First-principles data

Formula	Case	Theory	Remark	Result
α-cristobalite SiO2(101) with 4.9 Q3 silanols (single Si-OH) per nm²	reaction O-H* + CrCp2 → O-Cr(C5H5)* + CpH (first ligand exchange), surface supercell of 1.63 nm²	r2SCAN+rVV10	this method missed its lab check on barriers; a spin crossing wasn't calculated; the path ends above the lowest product, and the step's own rise may be far lower	energetic span δE, max(Ej − Ei) with state j after state i, desorption included 1.51 eV
inward diffusive transport of C at the mixed Ni–Si termination of NiSi(010)	b < a < c, 1.7 × 10¹⁴ cm⁻² C, initial state the most stable surface site, final state the most stable site up to 2.15 Å deep	BEEF-vdW on rescaled rev-vdW-DF2 geometries	not checked against measurements; the saddle leads to a state with a displaced host atom	energy barrier for the entire pathway, neglecting zero-point vibrational energy 1.38 eV
out-diffusion of hydrogen at the stepped (211) surface of rhodium	1.4 H atoms/nm², from the most stable subsurface site within 2.15 Å of the surface to the most stable surface site	RPBE on rescaled rev-vdW-DF2 geometries	the same calculation in rev-vdW-DF2 missed its lab check	energy barrier for the entire pathway, neglecting zero-point vibrational energy 0.07 eV
outward diffusion of F at the Si-terminated C49-TiSi2(021) surface	axes a < c < b, 1.2 F atoms/nm², from its most stable site up to 2.37 Å deep to that on the surface	r2SCAN+rVV10 on rescaled rev-vdW-DF2 geometries	not checked against measurements; the real surface would probably be partly covered by its own adatoms; a host atom moved far off its site; metastable, as a structure with a displaced host atom lies lower	energy barrier for the entire pathway, neglecting zero-point vibrational energy 0.32 eV
hydroxylated m-ZrO2(001) with 7.5 bridging OH per nm²	reaction O-Zr(C5H5)(NMe2)2* + H2O → O-Zr(C5H5)(NMe2)(OH)* + HNMe2 (co-reactant's ligand exchange; following O-H* + ZrCp(NMe2)3 → O-Zr(C5H5)(NMe2)2* + HNMe2; the grafted Zr is bonded to two O and one OH of the surface), simulation cell of area 1.07 nm²	r2SCAN+rVV10	this method missed its lab check on barriers; a higher saddle may lie on the way; the barrier may be largely the molecule's release from another site; the path ends above the lowest product, and the step's own rise may be far lower	overall barrier height including desorption, max(Ej − Ei) over all states i and later states j 0.86 eV
Si(111) whose top-layer Si atoms each carry one H	etch step (*Si)SiHF2 + H(g) → *Si• + SiH2F2(g) (H• breaking the last Si-Si back bond), cell area 1.15 nm²	HSE06-D3(BJ)//r2SCAN+rVV10	this method missed its lab check on barriers; no saddle was found; semilocal DFT tends to lower or remove radicals' barriers	highest overall barrier between any state and a later state, with the desorption step counted 0.29 eV
boron in-diffusion at the stepped Ru(10-15) surface	1.0 B/nm², most stable surface site → most stable subsurface site within the top 2.15 Å	r2SCAN+rVV10 on rescaled rev-vdW-DF2 geometries	not checked against measurements; the highest saddle may be that of a move along the surface; the saddle leads to a state with a displaced host atom	energy barrier for the entire pathway, neglecting zero-point vibrational energy 1.81 eV
fluorinated monoclinic HfO2(-111), with 18.3 F per nm²	ligand transfer F* + Al(CH3)3 → CH3* + AlF(CH3)2, which hands CH3 to a top Hf atom (originally bonded to 5 F and 3 O), 1.31 nm² cell	rev-vdW-DF2//r2SCAN+rVV10	r2SCAN+rVV10 missed its lab check on barriers; a higher saddle may lie on the way; a more strongly bound state lies off this path; the starting site has a lower form; the surface is metastable, as it has a lower form	highest overall barrier between any state and a later state, with the desorption step counted 1.41 eV